Calculated properties

Calculations on the ordered PbS<sub>0.2</sub>Te<sub>0.8</sub> (100) surface (C2/m, No. 12) (12.9 Å film) with HSE06 hybrid DFT yield an average nearest-neighbor distance ⟨d<sub>NN</sub>⟩ of 2.954 Å, a slab thickness between the outermost nuclei of 12.05 Å and a min. internuclear distance of 2.699 Å. With MACE-MPA-0 (machine-learned potential), we obtain for In<sub>5</sub>Cu<sub>10</sub>B<sub>5</sub>As<sub>2</sub>S<sub>18</sub> (P1, No. 1) (far pair) an energy change ΔE on forming the pair from isolated defects of -0.008 eV. Calculations on the RhCaAsF (100) surface (P4/nmm, No. 129) (10.0 Å film) with PBEsol+DMFT yield a maximum long-time d-shell magnetic moment in the paramagnetic phase of 0.038 Bohr magnetons, a largest instantaneous d-shell magnetic moment of 1.172 Bohr magnetons and a mass enhancement m*/m of 1.058. Calculations on Pt<sub>4</sub>Ru<sub>4</sub>Mo<sub>4</sub>W<sub>3</sub>Ta (Immm, No. 71) with r2SCAN meta-GGA yield a density ρ of 15.93 g/cm^3, an average nearest-neighbor distance ⟨d<sub>NN</sub>⟩ of 2.737 Å, a lattice constant a of 7.824 Å, a b-axis length of 7.829 Å, a length of lattice vector c of 7.830 Å and a W–neighbour distance averaged over the 12 closest atoms of 2.759 Å. Calculations on a neutral Zn-site vacancy (site 1 of 2) in Zr<sub>5</sub>Zn<sub>2</sub>Sn intermetallic (Fmmm, No. 69) (32-atom cell, from the pure elements) with HSE06 hybrid DFT (remark: doubtful: it includes the strain energy of another functional's geometry) yield a ΔE<sub>f</sub> of 0.98 eV. Calculations on the C14 Cr<sub>2</sub>Ti (10-10) surface (P6<sub>3</sub>/mmc, No. 194) (8.4 Å film) with r2SCAN meta-GGA yield a surface energy per unit area of 3.05 J m-2. With DFT (PBEsol), we obtain for Co<sub>2</sub>YSiP (I4mm, No. 107) a lattice constant a of 3.792 Å and a length of lattice vector c of 9.519 Å. Calculations on neutral Rh on the Ni site in Rh<sub>2</sub>NiGa<sub>3</sub> intermetallic (P4/mmm, No. 123) (24-atom cell, from the pure elements) with optB88-vdW (remark: doubtful: it includes the strain energy of another functional's geometry) yield a ΔE<sub>f</sub> of -0.34 eV.